Calculated properties

* Si (Fd-3m) with Bi on 0.463% of the Si sites (2.3×10²⁰ cm⁻³), periodic array of neutral dopants, at the undoped r2SCAN lattice, site symmetry -43m: DFT-r2SCAN (remark: not checked against measurements) average Bi nearest-neighbor distance 2.627 angstrom, deviation of the bismuth position from the ideal site 0.00 angstrom, mean undoped-host bond length at the substitution site 2.357 angstrom
* SiGe (F-43m) with Bi on 1.56% of the Ge sites (3.7×10²⁰ cm⁻³), ordered alloy, periodic array of neutral dopants, at the undoped r2SCAN lattice, site symmetry -43m: DFT-r2SCAN (remark: not checked against measurements) average Bi nearest-neighbor distance 2.635 angstrom, deviation of the bismuth position from the ideal site 0.00 angstrom, mean undoped-host bond length at the substitution site 2.402 angstrom
* Si-site-doped SiGe (F-43m) with 8.7×10²⁰ Bi atoms per cm³ (3.7% of that sublattice), ordered alloy, periodic array of neutral dopants, at the undoped r2SCAN lattice, site symmetry -43m: DFT-r2SCAN (remark: not checked against measurements) average Bi nearest-neighbor distance 2.663 angstrom, deviation of the bismuth position from the ideal site 0.00 angstrom, mean undoped-host bond length at the substitution site 2.402 angstrom
* GaAs (F-43m) with Bi on 1.56% of the As sites (3.4×10²⁰ cm⁻³), periodic array of neutral dopants, at the undoped r2SCAN lattice, site symmetry -43m: DFT-r2SCAN (remark: not checked against measurements) average Bi nearest-neighbor distance 2.634 angstrom, deviation of the bismuth position from the ideal site 0.00 angstrom, mean undoped-host bond length at the substitution site 2.454 angstrom
* Si$_{3}$Ge in the P-4m2 structure with 4.17% Bi occupancy of the Si sublattice (1.5×10²¹ cm⁻³), ordered alloy, periodic array of neutral dopants, site beside 2 Si and 2 Ge, at the undoped r2SCAN lattice, site symmetry mm2: DFT-r2SCAN (remark: not checked against measurements; another form is close in energy, and other methods may prefer it) average Bi nearest-neighbor distance 2.652 angstrom, shortest Bi nearest-neighbor distance 2.632 angstrom, maximum nearest-neighbor (NN) distance d$_{max}$ of Bi 2.673 angstrom, deviation of the bismuth position from the ideal site 0.01 angstrom, mean undoped-host bond length at the substitution site 2.379 angstrom